Computed values

DFT (r2SCAN) predicts that tetragonal CoNi2Cu [P4/mmm, #123] has a net spin moment of 0.81 μ_B/atom.

DFT (r2SCAN) gives monoclinic Ba2LuAlO5 [P2_1/m, #11] a net spin moment of 0.00 μ_B/atom.

r²SCAN+rVV10 gives rhombohedral (NF3)(CF4) [R3m, #160] a net spin moment of 0.00 μ_B/atom.

DFT (r2SCAN) predicts that AlCr2Te4 [Fd-3m] has a net spin moment of 0.99 μ_B/atom.